DFT results

| compound | symmetry | system | theory | result |
|---|---|---|---|---|
| K2LiAs | R3m | - | r²SCAN+D3(BJ) | calculated E_gap 0.81 eV |
| tetragonal Ca₂InGaAs₂ | P4mm | external pressure of 3 GPa | r2SCAN | lattice parameter a 4.088 Å; lattice constant c 8.762 Å; density ρ 4.701 g/cc; ⟨dNN⟩ 2.588 Å; average first-shell bond length around the As site 2.761 Å |
| Mg3ZnSeTe3 | Cm | - | DSH | calculated E_gap 3.11 eV |
| tetragonal BaSrSn₂N₄ | I-4 | +1% [110] uniaxial strain | PBEsol | calculated Eg (direct) 1.239 eV |
| orthorhombic Cd₂Pb₂S₃Se | Pmm2 | - | TASK | me* 0.40 mₑ |
| monoclinic Ga₄N₃Sb | Pm | - | r2SCAN | heat of formation -0.14 eV per atom |
| tetragonal MgLa₂SiO₆ | I4/m | - | r2SCAN | me* 0.59 mₑ |
| orthorhombic Sc₉Hf₂Zr | Immm | -2.25% [010] uniaxial strain | r2SCAN | lattice parameter a 4.640 Å; cell length b 8.837 Å; lattice constant c 13.93 Å; density ρ 4.960 g/cc; ⟨dNN⟩ 3.195 Å; min. Hf–1NN distance 3.199 Å |
| TiTa2C3 | Immm | - | r2SCAN | average volume per atom 10.8 Å^3/atom |
| Ba3SrZn2As2Sb2 | Pm | - | r²SCAN+SOC | calculated E_gap 0.67 eV |
| tetragonal TaIrPtNi | I-4m2 | - | r²SCAN+rVV10 | ρλ figure of merit for basal-plane transport 13.77 10⁻¹⁶ Ω m²; ρλ along the c-axis 7.632 10⁻¹⁶ Ω m² |
| Sr2MgZn | P4/mmm | +2.25% shear strain between [100] and [001] | SCAN | density of states within about 0.2 eV of the Fermi energy 0.749 states/eV per atom; mean magnitude of the group velocity on the Fermi surface 4.438 10⁵ m/s; total energy per atom referenced to zero strain 1.487 meV/atom; shear stress 0.605 GPa |